MgAu2SnSe4 (C2/m, No. 12) by MS2 => electronic DOS in a window of about ±0.2 eV centered on the Fermi energy 0.340 states/eV per atom
ScTaO4 (P21/c, No. 14) by SevenNet-0 (machine-learned potential) => atomic volume 12 A^3/atom
TaNbC (P3m1), +1.5% biaxial strain in the (10-10) plane by RPBE (remark: doubtful: the k-mesh, or the interpolation on it, may be too coarse) => electronic DOS in a window of about ±0.2 eV centered on the Fermi energy 0.270 states/eV per atom
PbZrO2Se (P4/mmm, No. 123) by MACE-MPA-0 (machine-learned potential) => atomic volume 20 A^3/atom